{"compound": "diffusion of the Ge interstitial or interstitialcy along the Σ13 (510)[001] symmetric tilt grain boundary in diamond-cubic Si", "system": "net charge 0 e", "method": "hybrid DFT (HSE06)", "remark": "not checked against measurements", "energy of the segregated defect minus that of the same defect in bulk Si [eV]": -1.88}